InAuAt$_{4}$ (No. 82) (at the lattice parameters of AgInAt$_{4}$) was studied in DD-RSH-CAM, where its calculated smallest direct gap equals 2.262 eV.